Computed values

Compound & Symmetry & System & Theory & Remark & Result \\
\hline
monoclinic hafnia & - & boron interstitial defect, total magnetic moment 0 μB for q = +3 and 1 μB for q = +2, metastable configuration at q = +2 & DD-r²SCAN & one charge is never the lowest (negative U) & configuration coordinate displacement ΔQ for the +3/+2 transition 3.05 amu^½ Å; max. atomic displacement, +3/+2 0.16 Å \\
beta-silicon nitride & P6$_3$/m & silicon-site antimony, total spin moment of 1 μB in the -2 charge state and 0 μB in the -3 charge state & HSE & it has rearranged away from the named sites & configuration coordinate displacement ΔQ for the -2/-3 transition 4.36 amu^½ Å; max. atomic displacement, -2/-3 0.74 Å \\
diamond cubic Si & Fd-3m & Sn on Si's site next to interstitial Si, net spin 1 μB at charge +1 and 0 μB at charge 0, in a metastable form at charge +1 & HISS & one charge is never the lowest (negative U); it has rearranged away from the named sites; the pair isn't bound at some charges & configuration coordinate displacement ΔQ for the +1/0 transition 9.08 amu^½ Å; max. atomic displacement, +1/0 1.29 Å \\